First-principles data

formula  symmetry  system  theory  remark  result
MgCdHg2Te4  P-42m  In_Cd, 1 in every 4 substituted  GGA-PBEsol  -  calculated gap between filled and empty levels 0.000 eV; calculated widest gap near the Fermi level 0.245 eV
3R β-CuCNS  R3m  Ti_Cu, 1 in every 16 substituted  HSE  -  calculated gap between filled and empty levels 1.471 eV; net spin moment of the cell 3 μB; largest spin moment on one atom 1.546 μB
Co3Se4O10Cl2  C2/m  neutral v_Se, 38-atom simulation cell  BEEF-vdW  -  calculated gap between filled and empty levels 0.025 eV
MgMnIn4S8  R3m  Sb_S (next to 3 In and 1 Mg), 1 in every 16 substituted  AM05  not the ground state; doubtful: the moment doesn't fit the electron count, so bands are partly filled on this k-mesh  calculated gap between filled and empty levels 0.000 eV
Nb2AsP  C2  Zr_Nb (site 3 of 5), 1 in every 16 substituted  TM  doubtful  calculated gap between filled and empty levels 0.000 eV
nickel tungsten oxide (NiWO4)  P2/c  Ga_W, 1 in every 4 substituted  GGA-PBEsol  not the ground state  calculated gap between filled and empty levels 0.000 eV
MgSn2O3  Pmmn  neutral Mg vacancy, 24-atom cell  rev-vdW-DF2  -  calculated gap between filled and empty levels 0.000 eV
Pb5Sn2Se7  P-1  -  GGA-PBEsol  -  calculated gap between filled and empty levels 0.019 eV
Pb7S5Se2  P-1  neutral Pb_i, 28-atom simulation cell  HSE  -  calculated gap between filled and empty levels 0.347 eV
strontium digermanide (SrGe2)  R-3m  -  r2SCAN+D3(BJ)  -  calculated gap between filled and empty levels 0.000 eV
Tl2PdCl3Br  Amm2  Se_Br, 1 in every 4 substituted  HSE  -  calculated gap between filled and empty levels 0.942 eV; net spin moment of the cell 1 μB; largest spin moment on one atom 0.457 μB
In4PAsSb2  P3m1  Te_As, 1 in every 4 substituted  HSE  -  calculated gap between filled and empty levels 0.000 eV
Sn5Ge5Si2  P3m1  -  HISS  -  calculated gap between filled and empty levels 0.000 eV
SnGe2Si4  C2  Al_Si (site 2 of 8), 1 in every 16 substituted  HSE  -  calculated gap between filled and empty levels 0.000 eV
SnGeSSe3  P3m1  -  rVV10  doubtful: it relaxed to a cell whose proportions differ from the given one's by over 8%  calculated gap between filled and empty levels 0.000 eV
Rb2ScAgF6  R-3  Mn_Sc, 1 in every 4 substituted  r2SCANh  -  calculated gap between filled and empty levels 1.916 eV; net spin moment of the cell 4 μB; largest spin moment on one atom 3.486 μB